Computed values

According to GGA-PBEsol, tetragonal HfTi2Al4 in I4/mmm has a density of electronic states g(E) within roughly 0.2 eV on either side of the Fermi level of 0.730 states/eV per atom, a Voigt–Reuss–Hill shear modulus of 74.91 GPa, an E_VRH of 185.7 GPa, an elastic constant C11 of 198.4 GPa, an elastic constant C12 of 111.5 GPa and an elastic constant C13 of 63.55 GPa.

At the GGA-PBEsol level, rhombohedral LiAgPb2I6 in R3 shows a volume of 36.1 A^3/atom.

According to LDA (VWN), orthorhombic TaGe2 in Fddd has a density of electronic states g(E) within roughly 0.2 eV on either side of the Fermi level of 0.340 states/eV per atom.

According to GGA-PBEsol, cubic SiC2N4 in Pn-3m has a calculated min. direct gap of 4.237 eV.

At the r²SCAN level, tetragonal MgZnO2 in P4/nmm (-3% biaxial strain in the (001) plane) shows a total energy per atom referenced to zero strain of 17.88 meV per atom and a mean in-plane stress (negative in compression) of -10.65 GPa.

At the HSE level, orthorhombic Nb8AsP7 in Cmm2 (+0.8% biaxial strain in the (010) plane) shows a calculated band gap Eg of 0.00 eV.

At the r2SCAN+D3(BJ) level, wurtzite-derived Mg2PN3 (remark: without LO-TO splitting) shows a top zone-centre optical mode of 1014 1/cm.

At the MACE-MPA-0 (machine-learned potential) level, tetragonal La4SnSe3 in I4/mmm (+1.6% uniaxial strain along [100], other dimensions held) shows a total energy per atom referenced to zero strain of 3.226 meV per atom and a σ (uniaxial, tension positive) of 2.077 GPa.